ordered Hf₀.₂₅Ti₀.₇₅As [P3m1, trigonal]; DFT (r2SCAN); energy of formation: -1.08 eV/atom
PbTiOF₄ [Pbcm, orthorhombic]; r2SCAN+rVV10; field gradient Vzz (O): 0.92 ×10²¹ V/m²; field gradient's asymmetry (O): 0.42; quadrupole coupling size (O): 0.570 MHz; highest NQR line (O): 0.166 MHz